When a Pm3̄m LuPd(110)/I4/mmm Ba₂HfS₄(001) junction is calculated with r2SCAN+rVV10, the shortest distance across the interface is 2.55 Å and the interfacial dipole energy is 1.13 eV.
When Fm3̄m KF(100)/I4̄2d SiO₂(100) is calculated with r2SCAN+rVV10 with HSE06 band edges, the ΔE_v (KF relative to SiO₂) is 0.611 eV and the ΔE_c (KF relative to SiO₂) is 1.18 eV.
When the Sn₃Pt–Al₂O₃ interface is calculated with r2SCAN with HSE06 band edges (remark: a learned potential made the glass; doubtful), the barrier height Φ_Bp is 4.07 eV.
We ran r2SCAN+rVV10 on a P6̄2m SrAs(101̄0)/Ia3̄ Mg₃P₂(110) junction and found that its W_sep is 1.12 J/m², its shortest distance across the interface is 2.70 Å and its interfacial dipole energy is -1.21 eV.